Calculated properties

According to DFT (r2SCAN), a vacancy of Mg in MgO in Fm-3m (charge -2, atom: Mg with 6 O at 1.98 to 2.12 Å, 4.2 Å from the defect) has a ground-state partial charge on magnesium from Bader analysis of 1.66 e and a change in Mg Bader charge relative to the perfect crystal of -0.01 e.